We ran LC-ωPBE-D3(BJ)/SMD//B3LYP-D4 on HF-induced splitting of SiF₃-OSiH₃ (SiO₂ model cluster) at its Si–O bond with H₃O⁺ as co-reactant under aqueous conditions (associative mechanism, not the lowest pathway located, 3 additional explicit waters, preformed etchant complex at 1 mol/L) (remark: this method missed its lab check) and found that its largest free energy barrier at 25 °C measured from the reactants or any preceding minimum is 55.9 kJ/mol.

We ran B2GP-PLYP-D3(BJ)//ωB97X-D3(BJ) on the gas-phase electron-impact dissociative ionization e + SiHFBr₂ → SiFBr₂⁺ + H + 2e (remark: not checked against measurements) and found that its 0 K thermochemical threshold energy is 11.68 eV.